crystal & system & method & remark & result \\
\hline
aminated monoclinic HfO2(001), with 3.8 bridging NH2 and 3.8 bridging OH per nm², after adding 3.8 HF per nm² & one impact of a neutral 25 eV Ar atom, normal incidence, impact parameters 0.12 Å to F (0.3 Å above the surface) and 1.94 Å to Hf (0.8 Å below), slab at 0 K, depth measured from the topmost host atom, positive inward & r²SCAN molecular dynamics & one trajectory, not a mean & projectile–nearest-atom separation at 70 fs 2.30 angstrom; projectile–nearest-atom separation at 110.5 fs 2.60 angstrom; projectile–nearest-atom separation at 160 fs 2.46 angstrom; projectile–nearest-atom separation at 184 fs 2.71 angstrom; projectile–nearest-atom separation at 206.5 fs 2.89 angstrom; projectile–nearest-atom separation at 251.5 fs 3.22 angstrom \\
restructured variant of non-crystalline Si$_3$N$_4$ carrying both NH and F & one impact of a neutral 35 eV Ar atom, θ$_i$ = 0°, aim point 0.1 Å off the centre of the largest gap between the top atoms, impact parameters 0.24 Å to H (1.7 Å below the top) and 0.37 Å to N (2.5 Å below the top), T = 0 K, depth zero at the host's topmost atom and positive inward & r²SCAN molecular dynamics & one trajectory, not a mean; a learned potential made the glass & projectile–nearest-atom separation at 32.4 fs 2.29 angstrom; projectile–nearest-atom separation at 44.7 fs 2.43 angstrom; projectile–nearest-atom separation at 80.7 fs 2.27 angstrom; projectile–nearest-atom separation at 142.8 fs 2.14 angstrom; projectile–nearest-atom separation at 193.9 fs 2.74 angstrom; projectile–nearest-atom separation at 227.1 fs 3.60 angstrom \\
free sheet of graphene & one impact of a neutral 50 eV Ar atom, incident angle 55° (0° = normal), undeflected path 1.92 Å from one C and 1.27 Å from a second, both in the top layer, sample at 0 K, depths referenced to the topmost host atom, negative outward & r²SCAN molecular dynamics & one trajectory, not a mean & projectile–nearest-atom separation at 26.5 fs 1.75 angstrom; projectile–nearest-atom separation at 27.4 fs 1.69 angstrom; projectile–nearest-atom separation at 36.5 fs 1.85 angstrom; projectile–nearest-atom separation at 54.1 fs 2.16 angstrom; projectile–nearest-atom separation at 72.1 fs 3.08 angstrom; projectile–nearest-atom separation at 84.1 fs 3.68 angstrom \\
bare W(110) slab & one impact of a neutral 75 eV Ar atom, incident perpendicular to a 0 K slab, targeted 0.1 Å from the middle of the widest opening between the top atoms, undeflected path passing 1.57 Å from one top W atom and 1.73 Å from another, depths positive below and negative above the uppermost host atom & r²SCAN molecular dynamics & one trajectory, not a mean & projectile–nearest-atom separation at 319.7 fs 4.44 angstrom \\
α-quartz SiO$_2$(0001) (9.7 geminal silanols per nm²) with 6.3 OH per nm² replaced by F & one impact of a neutral 25 eV Ar atom, incident along the normal, aimed at a point 0.1 Å from the highest Si atom, on a line that passes 1.10 Å from F 0.1 Å above the top and 1.50 Å from O 0.4 Å below the top, slab at 0 K, depths below the host's highest atom, negative above it & r²SCAN molecular dynamics & one trajectory, not a mean & projectile–nearest-atom separation at 81.1 fs 2.20 angstrom; projectile–nearest-atom separation at 108.1 fs 2.73 angstrom; projectile–nearest-atom separation at 135 fs 2.99 angstrom; projectile–nearest-atom separation at 160.3 fs 3.22 angstrom; projectile–nearest-atom separation at 186.3 fs 3.39 angstrom \\
half-monolayer O on Mo(110), (2×1) structure with O in threefold-coordinated hollow sites & one impact of a neutral 15 eV Ar atom, incident along the surface normal, impact point 0.1 Å from the centre of the widest gap among the topmost atoms, path 1.57 Å from Mo at 0.1 Å below the top and 1.60 Å from Mo at 0.1 Å below the top, substrate at 0 K, depths relative to the highest host atom, positive downward & r²SCAN molecular dynamics & one trajectory, not a mean & projectile–nearest-atom separation at 57.1 fs 2.11 angstrom; projectile–nearest-atom separation at 78.1 fs 2.68 angstrom; projectile–nearest-atom separation at 96.1 fs 2.96 angstrom; projectile–nearest-atom separation at 111.1 fs 3.22 angstrom; projectile–nearest-atom separation at 126.1 fs 3.56 angstrom; projectile–nearest-atom separation at 141.1 fs 3.97 angstrom \\
bare Si0.5Ge0.5(100), with buckled dimers (p(2×2)) & one impact of a neutral 5 eV H atom, incident along the normal, aimed at a point 0.1 Å from the highest Si atom, on a line that passes 0.10 Å from Si 0.9 Å below the top and 1.97 Å from Ge 3.1 Å below the top, slab at 0 K, depths below the host's highest atom, negative above it & r²SCAN molecular dynamics & one trajectory, not a mean & projectile–nearest-atom separation at 11 fs 2.11 angstrom; projectile–nearest-atom separation at 13 fs 2.77 angstrom \\
bare TiN(100) surface & one impact of a neutral 50 eV Ar atom, normal impact, 0.1 Å off the highest Ti site, straight-line path 0.10 Å from an Ti 0.2 Å beneath the top and 0.10 Å from an N 2.2 Å beneath the top, slab temperature 0 K, depth zero at the host's top atom, positive beneath and negative above it & r²SCAN molecular dynamics & one trajectory, not a mean & projectile–nearest-atom separation at 0.8 fs 4.25 angstrom; projectile–nearest-atom separation at 5 fs 3.60 angstrom; projectile–nearest-atom separation at 9.2 fs 2.95 angstrom; projectile–nearest-atom separation at 13.4 fs 2.30 angstrom; projectile–nearest-atom separation at 17.7 fs 1.67 angstrom; projectile–nearest-atom separation at 21.9 fs 1.33 angstrom \\
dimerized Si(100) (2×1) with a single Br chemisorbed on every dimer atom & one impact of a neutral 15 eV Ar atom, incident along the surface normal, impact point 0.1 Å from the centre of the widest gap among the topmost atoms, path 1.90 Å from Si at 1.2 Å below the top and 0.15 Å from Si at 2.5 Å below the top, substrate at 0 K, depths relative to the highest host atom, positive downward & r²SCAN molecular dynamics & one trajectory, not a mean & projectile–nearest-atom separation at 163.8 fs 3.17 angstrom; projectile–nearest-atom separation at 370.8 fs 3.01 angstrom; projectile–nearest-atom separation at 577.5 fs 3.64 angstrom \\
monolayer WSe$_2$ & one impact of a neutral 50 eV Ar atom, polar angle 0°, impact parameter 1.12 Å relative to the outermost Se and 1.16 Å relative to W 1.7 Å below the top, 0 K, depth referenced to the highest host atom (negative above) & r²SCAN molecular dynamics & one trajectory, not a mean & projectile–nearest-atom separation at 0.8 fs 3.84 angstrom; projectile–nearest-atom separation at 5 fs 3.22 angstrom; projectile–nearest-atom separation at 9.2 fs 2.62 angstrom; projectile–nearest-atom separation at 13.5 fs 2.07 angstrom; projectile–nearest-atom separation at 18.1 fs 1.64 angstrom; projectile–nearest-atom separation at 20.2 fs 1.56 angstrom \\
isolated h-BN monolayer & one impact of a neutral 50 eV Ar atom, incident at 75° from the normal, on a line that passes 1.75 Å from N at the top and 1.78 Å from B at the top, slab at 0 K, depths below the host's highest atom, negative above it & r²SCAN molecular dynamics & one trajectory, not a mean & projectile–nearest-atom separation at 26 fs 2.53 angstrom; projectile–nearest-atom separation at 30.2 fs 2.29 angstrom; projectile–nearest-atom separation at 40.4 fs 2.09 angstrom; projectile–nearest-atom separation at 47.3 fs 2.22 angstrom; projectile–nearest-atom separation at 69.3 fs 2.43 angstrom; projectile–nearest-atom separation at 87 fs 2.83 angstrom \\
reconstructed variant of F-bearing amorphous Al$_2$O$_3$ & one impact of a neutral 15 eV Ar atom, θ$_i$ = 0°, aim point 0.1 Å off the centre of the largest gap between the top atoms, impact parameters 0.39 Å to Al (1.4 Å below the top) and 1.55 Å to O (0.9 Å below the top), T = 0 K, depth zero at the host's topmost atom and positive inward & r²SCAN molecular dynamics & one trajectory, not a mean; a learned potential made the glass & projectile–nearest-atom separation at 1.3 fs 3.72 angstrom; projectile–nearest-atom separation at 8.9 fs 3.14 angstrom; projectile–nearest-atom separation at 16.6 fs 2.58 angstrom; projectile–nearest-atom separation at 24.5 fs 1.95 angstrom; projectile–nearest-atom separation at 32.4 fs 1.63 angstrom; projectile–nearest-atom separation at 44.8 fs 2.12 angstrom \\